Simulation summary

| Formula | Space group | Functional | ε1 at 633 nm | Optical dielectric constant (imaginary part, 633 nm) |
|---|---|---|---|---|
| Nb5Ru10ZnB4 | P4/m | r²SCAN | 20 | 30 |